Simulation summary

formula & case & functional & remark & result \\
\hline
free pair of neutral hydrogen and barium atoms & lowest electronic state found, spin-unrestricted & scalar-relativistic CCSD(T) & unlike r2SCAN's & N$_α$ − N$_β$ at R = 0.05 Å 1; N$_α$ − N$_β$ at R = 0.07 Å 1 \\
free pair of neutral indium and hafnium atoms & lowest electronic state found, spin-unrestricted & scalar-relativistic CCSD(T) & unlike r2SCAN's & N$_α$ − N$_β$ at R = 1.6 Å 1; N$_α$ − N$_β$ at R = 2.4 Å 1 \\
free pair of neutral argon and calcium atoms & lowest electronic state found, spin-unrestricted & scalar-relativistic r2SCAN & - & N$_α$ − N$_β$ at R = 4 Å 0.00 \\
free pair of neutral oxygen and vanadium atoms & lowest electronic state found, spin-unrestricted & scalar-relativistic MP2 & unlike r2SCAN's & N$_α$ − N$_β$ at R = 0.6 Å 1 \\
free pair of neutral hydrogen and strontium atoms & lowest electronic state found, spin-unrestricted & scalar-relativistic r2SCAN & spin-contaminated, so the true ground state's may differ & N$_α$ − N$_β$ at R = 0.05 Å 1; N$_α$ − N$_β$ at R = 0.07 Å 1 \\
free pair of neutral potassium and antimony atoms & lowest electronic state found, spin-unrestricted & scalar-relativistic Hartree-Fock & unlike r2SCAN's & N$_α$ − N$_β$ at R = 0.25 Å 2; N$_α$ − N$_β$ at R = 2.2 Å 2 \\
free pair of neutral chlorine and lead atoms & lowest electronic state found, spin-unrestricted & scalar-relativistic r2SCAN & - & N$_α$ − N$_β$ at R = 0.7 Å 1; N$_α$ − N$_β$ at R = 0.8 Å 1; N$_α$ − N$_β$ at R = 0.9 Å 1; N$_α$ − N$_β$ at R = 1 Å 1; N$_α$ − N$_β$ at R = 1.1 Å 1; N$_α$ − N$_β$ at R = 1.2 Å 1 \\
free pair of neutral ruthenium and palladium atoms & lowest electronic state found, spin-unrestricted & scalar-relativistic r2SCAN & spin-contaminated, so the true ground state's may differ & N$_α$ − N$_β$ at R = 0.6 Å 2 \\
free pair of neutral tin and tungsten atoms & lowest electronic state found, spin-unrestricted & scalar-relativistic r2SCAN & spin-contaminated, so the true ground state's may differ & N$_α$ − N$_β$ at R = 0.5 Å 0.00; N$_α$ − N$_β$ at R = 1.5 Å 2; N$_α$ − N$_β$ at R = 2.2 Å 4; N$_α$ − N$_β$ at R = 2.4 Å 4 \\
an isolated pair of neutral V and Ir atoms & lowest electronic state found, spin-unrestricted & scalar-relativistic r2SCAN & - & N$_α$ − N$_β$ at R = 0.7 Å 2; N$_α$ − N$_β$ at R = 0.8 Å 2; N$_α$ − N$_β$ at R = 0.9 Å 2; N$_α$ − N$_β$ at R = 1 Å 2; N$_α$ − N$_β$ at R = 1.1 Å 2; N$_α$ − N$_β$ at R = 1.2 Å 2 \\
free pair of neutral selenium and rubidium atoms & lowest electronic state found, spin-unrestricted & scalar-relativistic r2SCAN & - & N$_α$ − N$_β$ at R = 0.3 Å 1; N$_α$ − N$_β$ at R = 0.35 Å 1; N$_α$ − N$_β$ at R = 0.4 Å 3; N$_α$ − N$_β$ at R = 0.45 Å 1; N$_α$ − N$_β$ at R = 0.5 Å 1; N$_α$ − N$_β$ at R = 0.6 Å 3 \\
free pair of neutral silver and thallium atoms & lowest electronic state found, spin-unrestricted & scalar-relativistic ωB97M-V & unlike r2SCAN's & N$_α$ − N$_β$ at R = 1.6 Å 0.00 \\
free pair of neutral vanadium and cesium atoms & lowest electronic state found, spin-unrestricted & scalar-relativistic r2SCAN & - & N$_α$ − N$_β$ at R = 0.7 Å 0.00; N$_α$ − N$_β$ at R = 0.8 Å 0.00; N$_α$ − N$_β$ at R = 0.9 Å 0.00; N$_α$ − N$_β$ at R = 1 Å 2; N$_α$ − N$_β$ at R = 1.1 Å 2; N$_α$ − N$_β$ at R = 1.2 Å 4 \\
free pair of neutral cadmium and iridium atoms & lowest electronic state found, spin-unrestricted & scalar-relativistic r2SCAN & - & N$_α$ − N$_β$ at R = 2 Å 1; N$_α$ − N$_β$ at R = 2.2 Å 3; N$_α$ − N$_β$ at R = 2.4 Å 3 \\
free pair of neutral rubidium and yttrium atoms & lowest electronic state found, spin-unrestricted & scalar-relativistic CCSD(T) & unlike r2SCAN's & N$_α$ − N$_β$ at R = 0.3 Å 2; N$_α$ − N$_β$ at R = 0.9 Å 0.00; N$_α$ − N$_β$ at R = 1.2 Å 2; N$_α$ − N$_β$ at R = 1.3 Å 2; N$_α$ − N$_β$ at R = 1.4 Å 2; N$_α$ − N$_β$ at R = 1.5 Å 2 \\
free pair of neutral beryllium and manganese atoms & lowest electronic state found, spin-unrestricted & scalar-relativistic PBE0 & unlike r2SCAN's & N$_α$ − N$_β$ at R = 0.8 Å 3 \\